| crystal | space group | method | result |
|---|---|---|---|
| La4Sb2PN2 | C2/m | r²SCAN+rVV10 | 5d orbital population per La atom (occupied states) 1.8; band center ε_5d − EF of occupied La states -2.35 eV; 4f orbital population per La atom (occupied states) 0.2; band center ε_4f − EF of occupied La states -1.36 eV; 5s orbital population per Sb atom (occupied states) 1.7; band center ε_5s − EF of occupied Sb states -8.63 eV |
| Lu2MnSe4 spinel | - | r²SCAN+rVV10 | elastic shear modulus 22.3 GPa; Young's modulus (Y) 59.9 GPa; Poisson coefficient 0.34; calculated density 6.55 g/cm^3; inverse volume compressibility 62.8 GPa; universal anisotropy index A^U 0.51 |
| Tl3NpF8 | Pm-3m | DFT (r2SCAN) | theoretical Eg^dir 0.68 eV; theoretical electronic band gap Eg with SOC included 0.58 eV |
| TlMnCrO6 | C2 | r²SCAN+U shifted to the HSE06 gap | long-wavelength index of refraction 3.28; optical dielectric constant 10.8; n(589 nm) 2.88; Δn(λ → ∞) 0.412; Δn at 589 nm 0.763; lowest photon energy with direct absorption coefficient α_dir ≥ 1 μm⁻¹ 1.35 eV |
| Sc3FeGa5 | Amm2 | DFT (r2SCAN) | electronic density of states at the Fermi level N(EF) 0.42 per eV per atom |
| GdNiZn | P-62m | DFT (r2SCAN) | V/N 17.9 A^3/atom |
| C11H20Cl3NO3 | P21 | r²SCAN+rVV10 | 2p orbital population per N atom (occupied states) 3.7; mean energy of the filled nitrogen 2p states measured from the valence band edge -6.53 eV; 3p orbital population per Cl atom (occupied states) 5.0; mean energy of the filled chlorine 3p states measured from the valence band edge -2.74 eV |
| La2Pd4Zn5 | Fmmm | DFT (r2SCAN) | absorptive part of the interband relative permittivity at 0.5 eV 99; absorptive part of the interband relative permittivity at 0.75 eV 48; absorptive part of the interband relative permittivity at 1 eV 36; absorptive part of the interband relative permittivity at 1.25 eV 29; absorptive part of the interband relative permittivity at 1.5 eV 23; absorptive part of the interband relative permittivity at 2 eV 13 |